DFT results

crystal; symmetry; system; theory; recoil atom kinetic energy after 37.55 fs [eV]; recoil atom kinetic energy after 55.81 fs [eV]
Si; Fd-3m; recoiling Si atom, bonded to 4 Si, 144-atom cell at 0 K, kicked along [-0.6 1 -0.49], 18° from pointing at a bonded neighbour, on a line that passes 0.7 Å from the Si atom 2.2 Å ahead, one trajectory after a recoil of 14.3 eV; r²SCAN molecular dynamics; 0.20; 0.40